First-principles data

* quartz (SiO2) (P3221), zirconium-hydrogen pair (Zr_Si–H_i), charge +1, C1 symmetry, local vibrational mode: the only one, mainly a stretch of O-H: HSE06 at r2SCAN's lattice (remark: rough, as the stretch pulls hard on its neighbours) harmonic frequency ω 3371 1/cm
* underdense amorphous InGaZnO4 of density 5.24 g/cm³, Zn atom (bonded to 4 O; 3.51 Å from the defect) at interstitial H (charge -1; as H on metal; nearest metals Ga at 1.6 Å, Ga at 1.8 Å, Ga at 2.6 Å, Zn at 2.7 Å and Zn at 3.4 Å): LAK on r2SCAN geometries (remark: such values missed their lab check; a learned potential made the glass; usually not the lowest form at this charge) ⁶⁷Zn quadrupole coupling C_Q (eQV_zz/h) -24.0 MHz
* 4H-SiC, oxygen-vacancy pair (OC–VSi), 4H polytype, charge 0, spin 1, on the hexagonal site of C and the quasi-cubic site of Si, about Cs symmetry, nucleus: Si with 4 C at 1.82 to 1.90 Å, 1.82 Å from the atom with the most spin, mean of 2 alike, the higher in isotropic coupling's size of 2 such: HSE06 integrated spin magnetization in the atom's Voronoi volume 0.002 electrons, s-orbital spin population in the atom's PAW sphere -0.003 electrons, p-projected spin magnetization within the atom's PAW sphere -0.007 electrons, integrated d spin density inside the atomic PAW sphere 0.008 electrons
* wurtzite MgO, stress-free, space group P63/mmc: r2SCAN+rVV10 (remark: not checked against measurements; the wurtzite cell's phonons weren't tested) shortest cell length 3.472 Å, second-largest lattice parameter 3.472 Å, largest unit cell length 4.169 Å, cell volume per formula unit 21.76 Å3, maximum atomic displacement from ideal positions 0.48 Å